First-principles data

1. CH3CH(CH3)NCHCH3* dissociating to CH3CH(CH3)NCCH3* + H* on Al/Cu-terminated η2-CuAl(001) (b < c < a): harmonic transition-state theory on r²SCAN+rVV10//rev-vdW-DF2 (remark: the same calculation in rev-vdW-DF2 missed its lab check on barriers) log10 of the forward rate constant in s⁻¹ (200 °C) 10.2, log10 of the forward rate constant in s⁻¹ (300 °C) 10.8, log10 of the forward rate constant in s⁻¹ (400 °C) 11.2, log10 of the backward rate constant in s⁻¹ (300 °C, per site at unit coverages) 9.3, log10 of the reaction probability per collision from the gas (300 °C) 0.0